First-principles data

## Sr2SbPSe6, nanosheet
MS2 results
remark: doubtful: it includes the strain energy of another functional's geometry
enthalpy of mixing from the two-dimensional end members SrSbSe3 and SrPSe3 of the same structure type: 10.80 meV per atom